Computed values

* amorphous gallium-zinc oxide (1:1 Ga:Zn), O atom (neighbours Ga at 1.80 Å (which has 4 O), Ga at 1.81 Å (3 O); 3.43 Å from the defect) at an O vacancy holding one H (charge 0; as H on metal; the missing O was bonded to 1 Ga and 3 Zn; nearest metals Zn at 1.7 Å, Zn at 2.0 Å, Ga at 2.2 Å, Zn at 2.7 Å and Ga at 3.3 Å): HSE06 on r2SCAN geometries (remark: not checked against measurements; a learned potential made the glass; this form is never the stable one in HSE06) ¹⁷O isotropic hyperfine coupling constant -29.8 MHz, ¹⁷O HFC tensor principal value of least magnitude -9.7 MHz, principal value of A(¹⁷O) with the second-largest magnitude -10.9 MHz, principal ¹⁷O HFCC (largest in magnitude) -68.9 MHz